Calculated properties

1. orthorhombic Mg2PN3 in #36: r²SCAN hole Fröhlich coupling constant 2.1, Fröhlich coupling constant αe 1.1
2. monoclinic CuAl5Se8 in #5: r²SCAN hole Fröhlich coupling constant 1.3, Fröhlich coupling constant αe 0.49
3. RuTe2 in Pa-3: r²SCAN hole Fröhlich coupling constant 0.32, Fröhlich coupling constant αe 0.17
4. FeSi4P4 in P1: r²SCAN hole Fröhlich coupling constant 0.32, Fröhlich coupling constant αe 0.17
5. hexagonal ordered W0.875Mo0.125Se2 in #187: r²SCAN hole Fröhlich coupling constant 0.020, Fröhlich coupling constant αe 0.019
6. 2H-MoSe2: r²SCAN hole Fröhlich coupling constant 0.031, Fröhlich coupling constant αe 0.025
7. monoclinic BiO2 in #15: r²SCAN hole Fröhlich coupling constant 3.4, Fröhlich coupling constant αe 1.8
8. cubic perovskite RbMgF3 in Pm-3m: r²SCAN hole Fröhlich coupling constant 10, Fröhlich coupling constant αe 3.4
9. In2S3 in Cc: r²SCAN hole Fröhlich coupling constant 1.8, Fröhlich coupling constant αe 0.84
10. cubic ordered AlSb0.125As0.875 in #216: r²SCAN hole Fröhlich coupling constant 0.26, Fröhlich coupling constant αe 0.19
11. IrN2 in P21/c: r²SCAN hole Fröhlich coupling constant 0.027, Fröhlich coupling constant αe 0.057
12. c-BN: r²SCAN hole Fröhlich coupling constant 0.64, Fröhlich coupling constant αe 0.47
13. β-K2SO4-type Ba2SiO4: r²SCAN hole Fröhlich coupling constant 9.6, Fröhlich coupling constant αe 3.7
14. tetragonal GeTe2 in #122: r²SCAN hole Fröhlich coupling constant 0.59, Fröhlich coupling constant αe 0.60
15. tetragonal Hg3BeS4 in #121: r²SCAN hole Fröhlich coupling constant 1.4, Fröhlich coupling constant αe 0.65
16. orthorhombic Cu8GeS6 in #31: r²SCAN hole Fröhlich coupling constant 1.3, Fröhlich coupling constant αe 0.61
17. In7AlAs8 in F-43m: r²SCAN hole Fröhlich coupling constant 0.23, Fröhlich coupling constant αe 0.059
18. tetragonal CdIn2SiAs4 in #121: r²SCAN hole Fröhlich coupling constant 0.24, Fröhlich coupling constant αe 0.082
19. orthorhombic GeS: r²SCAN hole Fröhlich coupling constant 0.80, Fröhlich coupling constant αe 0.50
20. monoclinic Na3LaNd2Te6 in #12: r²SCAN hole Fröhlich coupling constant 1.7, Fröhlich coupling constant αe 1.5
21. triclinic ordered GeSe0.75S0.25 in #2: r²SCAN hole Fröhlich coupling constant 0.70, Fröhlich coupling constant αe 0.43
22. tetragonal FeGa3 in #136: r²SCAN hole Fröhlich coupling constant 0.60, Fröhlich coupling constant αe 0.40
23. monoclinic HfSe3 in #11: r²SCAN hole Fröhlich coupling constant 0.55, Fröhlich coupling constant αe 0.68
24. monoclinic ZnAl2Te2Se2 in #5: r²SCAN hole Fröhlich coupling constant 0.74, Fröhlich coupling constant αe 0.44